Computed values

binary-encounter-Bethe (BEB) theory on Hartree-Fock orbitals with an ωB97M-V threshold gives gaseous GeCl4(PMe3) (name: tetrachloro(trimethylphosphine)germanium) (remark: not checked against measurements) a total electron ionization cross section at 70 eV of 26.6 Å², a total electron ionization cross section at 100 eV of 25.6 Å², a total electron ionization cross section at 200 eV of 19.8 Å², a total electron ionization cross section at 500 eV of 11.4 Å² and a total electron ionization cross section at 1000 eV of 6.82 Å².